Simulation summary

monoclinic Ta3Te4Se2 in C2/m, scheme: MBD-FI, parts: layers by HSE06 without dispersion (on r²SCAN+rVV10's structures) => HSE06 exfoliation energy without dispersion correction 2.6 meV/Å²
trigonal Cu3Mg(OH)6Cl2 in P-3m1, scheme: MBD-FI, parts: layers by HSE06 without dispersion (on r²SCAN+U+rVV10's structures) => HSE06 exfoliation energy without dispersion correction 23.5 meV/Å²